{"formula": "cubic Laves phase Pt2La", "xc": "PET-OMAD-S (machine-learned potential)", "E_f [eV per atom]": -1.13}
{"formula": "CdGeSi2O7", "sg": "C2", "xc": "MACE-MPA-0 (machine-learned potential)", "E_f [eV per atom]": -2.28}
{"formula": "SiPI", "sg": "Ima2", "xc": "PET-MAD-S 1.6+D3(BJ) (machine-learned potential)", "remark": "doubtful: it relaxed to a cell whose proportions differ from the given one's by over 8%", "E_f [eV per atom]": 0.02}
{"formula": "TiMoGe", "sg": "P-62m", "xc": "PBE", "remark": "doubtful: it includes the strain energy of another functional's geometry", "E_f [eV per atom]": -0.39}
{"formula": "TiWRuNi", "sg": "P4mm", "xc": "PET-OMat-S (machine-learned potential)", "E_f [eV per atom]": -0.17}
{"formula": "Ag2CoSn", "sg": "Pm", "case": "FM", "xc": "WC", "remark": "doubtful: it includes the strain energy of another functional's geometry", "E_f [eV per atom]": 0.21}
{"formula": "Ba2Nb2O7", "sg": "Cmc2_1", "xc": "PBE", "remark": "doubtful: it includes the strain energy of another functional's geometry", "E_f [eV per atom]": -2.90}
{"formula": "Zr2N2O", "sg": "Cc", "xc": "revTPSS", "remark": "doubtful: it includes the strain energy of another functional's geometry", "E_f [eV per atom]": -2.09}
{"formula": "magnesium oxide", "case": "two-dimensional structure", "xc": "PBE", "E_f [eV per atom]": -2.29}
{"formula": "IrPdSi2", "sg": "Pmc2_1", "xc": "PBE", "E_f [eV per atom]": -0.65}
{"formula": "cesium thallium trichloride", "sg": "Pm-3m", "xc": "PBE+D3(BJ)", "E_f [eV per atom]": -1.43}
{"formula": "NbMoN2Br2", "sg": "P-6m2", "xc": "optB88-vdW", "remark": "doubtful: it includes the strain energy of another functional's geometry", "E_f [eV per atom]": -0.14}
{"formula": "tin telluride", "sg": "R-3m", "measured": "SnTe (NaCl structure (B1), Fm-3m): formation enthalpy -61.2 kJ/mol (298 K)", "xc": "PBE", "remark": "doubtful: it includes the strain energy of another functional's geometry", "E_f [eV per atom]": -0.28}
{"formula": "Ba2SrTi3O9", "sg": "Amm2", "xc": "PBE", "E_f [eV per atom]": -3.11}
{"formula": "tetragonal BaO2", "sg": "I4/mmm", "measured": "formation enthalpy -629.7 kJ/mol (298 K)", "xc": "PBE", "E_f [eV per atom]": -1.92}
{"formula": "NdNi3Ga2", "sg": "P-62m", "xc": "PBE", "E_f [eV per atom]": -0.52}
{"formula": "TmTb2Co7B2", "sg": "P63/mmc", "xc": "PBE", "E_f [eV per atom]": -0.35}
{"formula": "perovskite strontium ferrate(IV)", "case": "FM", "xc": "revTPSS", "remark": "doubtful: it includes the strain energy of another functional's geometry", "E_f [eV per atom]": -2.03}
{"formula": "ordered GaP0.75As0.25", "sg": "Cm", "xc": "PET-OMat-S (machine-learned potential)", "E_f [eV per atom]": -0.39}
{"formula": "BaCaZr2O6", "sg": "I-42m", "xc": "PBEsol", "remark": "doubtful: it includes the strain energy of another functional's geometry", "E_f [eV per atom]": -3.36}
{"formula": "strontium stannate", "sg": "Imma", "xc": "PBEsol", "E_f [eV per atom]": -2.33}
{"formula": "K2NCl", "sg": "P-6m2", "xc": "WC", "remark": "doubtful: it includes the strain energy of another functional's geometry", "E_f [eV per atom]": -0.90}
{"formula": "AlB3Sb4", "sg": "C2/m", "xc": "PET-OMat-S (machine-learned potential)", "remark": "doubtful: it includes the strain energy of another functional's geometry", "E_f [eV per atom]": 0.34}
{"formula": "Ti4Cu5Ni", "sg": "P4/mmm", "xc": "PBE", "remark": "doubtful: it includes the strain energy of another functional's geometry", "E_f [eV per atom]": -0.03}